{"formula": "tetragonal SnHgCuNaS4", "sg": "I-4", "xc": "AM05", "remark": "doubtful: the gap is so narrow that the bands may be inverted", "electron effective mass m* [m₀]": 0.08}
{"formula": "orthorhombic barium strontium oxide Ba2SrO3", "sg": "Cmcm", "case": "at 6 gigapascals", "xc": "DFT (PBEsol)", "static k value": 17.3}
{"formula": "hexagonal Sr-In-Sn compound SrInSn", "sg": "P6_3mc", "xc": "DFT (PBEsol)", "heat of formation [eV atom⁻¹]": -0.49}
{"formula": "MgCd4Te5", "sg": "I-4m2", "case": "-2% biaxial strain in the (001) plane", "xc": "HSE06 hybrid DFT", "ε⊥ (normal to the (001) plane) [%]": 2.563}
{"formula": "stannite ZnCu2SiTe4", "sg": "I-42m", "xc": "optB88-vdW", "V/N [Å3/atom]": 28.0}
{"formula": "tetragonal Nb-Ru compound Nb2Ru", "sg": "I4/mmm", "xc": "r2SCAN meta-GGA", "remark": "doubtful", "c-axis resistivity scaling figure of merit (ρ0λ) [10⁻¹⁶ Ω m²]": 10.64}
{"formula": "cubic Li-Nb-Os-Pb compound LiNbOsPb", "sg": "F-43m", "case": "with the lattice vectors of LiNbOsSn", "xc": "HSE03", "calculated energy gap [eV]": 0.87}
{"formula": "hexagonal Pt-Cu-Al compound PtCuAl2", "sg": "P-6m2", "xc": "SOGGA11", "lowest optical-branch frequency at the BZ center (negative for an imaginary mode) [cm^-1]": 70.52}